Computed values

- InGaZnO4 (amorphous, low density, 4.75 g/cm³), In atom (bonded to 6 O at 2.09 to 2.42 Å), pristine, quenched model 2: r2SCAN (remark: such values missed their lab check, which had only other elements; a learned potential made the glass) nuclear quadrupole interaction constant C_Q(¹¹⁵In) -282 MHz, electric field gradient asymmetry parameter 0.32